Q: What does r2SCAN give for RuTl3Na3O8 (C2/m, No. 12)?
A: The net magnetization is 0.1 μ_B/atom.

Q: What does r2SCAN+rVV10 give for MnNi2Se6 (C2/m, No. 12)?
A: The net magnetization is 0.4 μ_B/atom.

Q: What does r2SCAN give for GaMn4Ge3 (R3, No. 146)?
A: The net magnetization is 0.0 μ_B/atom.

Q: What does r2SCAN give for NpMg5N5 (C2/m, No. 12)?
A: The net magnetization is 0.0 μ_B/atom.